Calculations on the reaction [C4H11O3Si]* + Ru(tmm)(CO)3 → [C4H11O3Si]Ru(tmm)(CO)2* + CO (Ru(tmm)(CO)3 = tricarbonyl(trimethylenemethane)ruthenium) at a full inhibitor layer of butyltrihydroxysilane (bound by Si(nBu)(OH)3 → SiC4H11O3* + ½ H2; 5.4 per nm²) on bare (111) face of copper (supercell area of 1.48 nm²) with optB88-vdW//r²SCAN+rVV10 (remark: not checked against measurements; from a constrained structure, not a true saddle; the reference layer relaxed to a lower form) yield a transition-state energy (relative to the separated reactants) of 5.91 eV and an activation barrier (from the adsorbed state) of 6.33 eV.

Calculations on the reaction MoCl5 → MoCl5* (between the inhibitors) at a full inhibitor layer of 1,2-ethanedithiol (bound by ethanedithiol → C2H5S2* + ½ H2; 3.4 per nm²) on bare TiN(100) (1.78 nm² cell) with optB88-vdW//r²SCAN+rVV10 (remark: not checked against measurements; the inhibitors move aside, over an unknown barrier; the reference layer relaxed to a lower form; the top may be a constrained point on the way into the layer) yield a transition-state energy (relative to the separated reactants) of -1.29 eV.

Calculations on the reaction [C5H4N]* + Ru(tmm)(CO)3 → [C5H4N]Ru(tmm)(CO)2* + CO (Ru(tmm)(CO)3 = tricarbonyl(trimethylenemethane)ruthenium) at a full inhibitor layer of pyridine (bound by pyridine → C5H4N* + ½ H2; 4.7 per nm²), less one molecule per cell, on bare (110) face of tungsten (in-plane cell area 1.48 nm², pressure of the gas 10 Pa) with transition-state theory on r²SCAN+rVV10 (remark: not checked against measurements; a structure isn't fully relaxed; an upper limit; from a constrained structure, not a true saddle; the final products' energy is unknown; the true top may be higher; with estimated vibrations) yield a log10 of the net rate per site in s⁻¹, ignoring competing reactions (150 °C) of -5.9, a log10 of the net rate per site in s⁻¹, ignoring competing reactions (250 °C) of -5.4 and a log10 of the net rate per site in s⁻¹, ignoring competing reactions (350 °C) of -5.1.

With transition-state theory on rev-vdW-DF2//r²SCAN+rVV10, we obtain for the reaction Ru(acac)3 → Ru(acac)2* + acac* (Ru(acac)3 = tris(acetylacetonato)ruthenium) at a full inhibitor layer of aniline (bound by aniline → C6H6N* + ½ H2; 1.9 per nm²), less one molecule per cell, on bare (0001) face of ruthenium (in-plane cell area 1.57 nm², pressure of the gas 10 Pa) (remark: not checked against measurements; its electronic state is in doubt; with estimated vibrations) a log10 of the reverse rate constant in s⁻¹ (250 °C) of 9.0.

Calculations on the reaction C4H11O3Si* + H2O → Si(nBu)(OH)3 + OH* at a full inhibitor layer of butyltrihydroxysilane (bound by Si(nBu)(OH)3 + OH* → SiC4H11O3* + H2O; 4.2 per nm²) on OH-terminated amorphous HfO2 (6.7 OH nm⁻²) (in-plane cell area 1.19 nm², pressure of the gas 10 Pa) with transition-state theory on HSE06-D3(BJ)//r²SCAN+rVV10 (remark: r2SCAN+rVV10 missed its lab check on layers' densities and losses; a higher saddle may lie on the way; a lower path may exist; one patch of a glass that a learned potential made; the loss may only thin the layer; the reference surface relaxed to a lower form) yield a log10 of the net rate per site in s⁻¹, ignoring competing reactions (150 °C) of -5.3, a log10 of the net rate per site in s⁻¹, ignoring competing reactions (250 °C) of -3.1, a log10 of the net rate per site in s⁻¹, ignoring competing reactions (350 °C) of -2.4 and a log10 of the net rate per site in s⁻¹, ignoring competing reactions (450 °C) of -2.0.

With transition-state theory on HSE06-D3(BJ)//r²SCAN+rVV10, we obtain for the reaction O-H* + Ru(tmm)(CO)3 → O-Ru(CO)3(tmm·H)* (Ru(tmm)(CO)3 = tricarbonyl(trimethylenemethane)ruthenium) at a full inhibitor layer of ethanol (bound by EtOH + OH* → C2H5O* + H2O; 3.4 per nm²), less one molecule per cell, on amorphous MoO3 with 4.1 × 10¹⁴ OH/cm² (model of Mo native oxide) (in-plane cell area 1.46 nm², pressure of the gas 10 Pa) (remark: not checked against measurements; a higher saddle may lie on the way; a structure isn't fully relaxed; from a constrained structure, not a true saddle; one patch of a glass that a learned potential made; the product can fall back, so it assumes a further step that takes 1 s; with estimated vibrations) a log10 of the net rate per site in s⁻¹, ignoring competing reactions (150 °C) of -3.8, a log10 of the net rate per site in s⁻¹, ignoring competing reactions (250 °C) of -4.7 and a log10 of the net rate per site in s⁻¹, ignoring competing reactions (350 °C) of -6.0.

With optB88-vdW//r²SCAN+rVV10, we obtain for the reaction O-[C6H15Si]* + Ru(EtCp)2 → O-Ru(EtCp)* + [C6H15Si]EtCp (Ru(EtCp)2 = bis(ethylcyclopentadienyl)ruthenium) at a full inhibitor layer of (tert-butyl)(dimethylamino)dimethylsilane (bound by SiMe2(tBu)(NMe2) + H* → SiC6H15* + C2H7N; 2.1 per nm²), less one molecule per cell, on OH-terminated amorphous SiO2 (4.1 OH nm⁻²) (supercell area of 1.45 nm²) (remark: not checked against measurements; from a constrained structure, not a true saddle; one patch of a glass that a learned potential made; the slab has a lower form) a transition-state energy (relative to the separated reactants) of 3.81 eV and an activation barrier (from the adsorbed state) of 5.06 eV.

Calculations on methoxo(methyl)bis(methylcyclopentadienyl)hafnium adsorbed on amorphous Si3N4 with 4.3 F and 4.3 NH per nm² (1.16 nm² cell) with rev-vdW-DF2//r²SCAN+rVV10 (remark: not checked against measurements; one patch of a glass that a learned potential made; the slab has a lower form) yield a molecular adsorption energy (negative if bound) of -0.91 eV.

With transition-state theory on r²SCAN+rVV10, we obtain for the reaction Si-H* + Si3H8 → Si-SiH2(SiH3)* + SiH4 on Si(110), with one H on each top Si atom (1.25 nm² cell, gas at 10 Pa) (remark: this method missed its lab check on sticking probabilities; with estimated vibrations) a log10 of the net rate per site in s⁻¹, ignoring competing reactions (150 °C) of -25.7, a log10 of the net rate per site in s⁻¹, ignoring competing reactions (250 °C) of -20.9, a log10 of the net rate per site in s⁻¹, ignoring competing reactions (350 °C) of -17.6 and a log10 of the net rate per site in s⁻¹, ignoring competing reactions (450 °C) of -15.2.

Calculations on the reaction MoO2Br* + H2 → MoHOBr(OH)* on amorphous Al2O3 with 7.2 OH per nm², carrying the product of O-H* + MoO2Br2 → O-MoO2Br* + HBr (in-plane cell area 1.11 nm², pressure of the gas 10 Pa) with transition-state theory on ωB97M-V//r²SCAN+rVV10 (remark: not checked against measurements; one patch of a glass that a learned potential made; the slab has a lower form; with estimated vibrations) yield a log10 of the rate constant of the reaction from the adsorbed state in s⁻¹ (250 °C) of -6.6.

With optB88-vdW//r²SCAN+rVV10, we obtain for the reaction Hf(NMe2)4 → Hf(NMe2)3* + NMe2* (Hf(NMe2)4 = tetrakis(dimethylamido)hafnium) at a full inhibitor layer of ethanol (bound by EtOH → C2H5O* + ½ H2; 7.8 per nm²) on bare cubic-phase TaN(100) with a distortion (supercell area of 1.54 nm²) (remark: not checked against measurements; a structure isn't fully relaxed; from a constrained structure, not a true saddle; its electronic state is in doubt; the ideal slab's distortion is peculiar to this cell; the inhibitors move aside, over an unknown barrier) a transition-state energy (relative to the separated reactants) of 4.01 eV, an activation barrier (from the adsorbed state) of 4.79 eV and a shift of the transition-state energy by the inhibitor (inhibited less uninhibited surface, each at its best site) of 6.85 eV.

Calculations on the reaction O-H* + MoF6 → O-MoF5* + HF (with that O pulled off the surface in the product's settled form) on amorphous InGaZnO4 with 6.9 OH per nm² (1.16 nm² cell, gas at 10 Pa) with transition-state theory on HSE06-D3(BJ)//r²SCAN+rVV10 (remark: r2SCAN+rVV10 missed its lab check on sticking probabilities; a lower, reacted state exists; includes a rearrangement of the surface; one patch of a glass that a learned potential made; other bonds change too; the slab has a lower form; with estimated vibrations) yield a log10 of the net rate per site in s⁻¹, ignoring competing reactions (150 °C) of 2.7, a log10 of the net rate per site in s⁻¹, ignoring competing reactions (250 °C) of 4.1, a log10 of the net rate per site in s⁻¹, ignoring competing reactions (350 °C) of 4.2 and a log10 of the net rate per site in s⁻¹, ignoring competing reactions (450 °C) of 4.1.

With transition-state theory on HSE06-D3(BJ)//r²SCAN+rVV10, we obtain for the reaction C4H9O3P* + H* → C4H10 + O3P* at a full inhibitor layer of butylphosphonic acid (bound by BuPO3H2 → PC4H10O3* + H*; 2.8 per nm²) on wurtzite CoO(0001) with 5.7 bridging OH per nm² (a model of native cobalt oxide) (supercell area of 1.40 nm²) (remark: r2SCAN+rVV10 missed its lab check on layers' densities and losses; other bonds change too) a Arrhenius activation energy of the forward reaction (250 °C) of 3.01 eV and a log10 of the rate constant of the forward reaction in s⁻¹ (250 °C) of -15.1.